DFT results

With GGA-PBEsol, we obtain for a neutral Co-on-Hf antisite (Co_Hf) in HfCo2 (No. 227) (supercell of 24 atoms) (remark: doubtful) a near-Fermi-level density of states (DOS, window half-width ≈ 0.4 eV) of 1.350 states/eV per atom and a total magnetic moment per cell of 9.925 μ_B.

Calculations on the (100) face of anhydrite (anhydrous calcium sulfate) (3.5-Å-thick slab) with GGA-PBEsol yield a surface energy γ of 0.36 J/m2.

With GGA-PBEsol, we obtain for a P substitutional on S (P_S) (site 1 of 4) in Pb5Sn2S4Se3 (No. 5) (1/8 substitution) an a-axis lattice constant of 7.247 Å, a unit cell dimension b of 29.54 Å, a lattice parameter c of 4.158 Å, a mean dopant-site bond length (CN = 6) of 2.848 Å and a change in average atomic volume of -0.666 %.

With LDA, we obtain for a sheet of As4S2OSe3 (remark: doubtful) an electron affinity χ of 4.49 eV.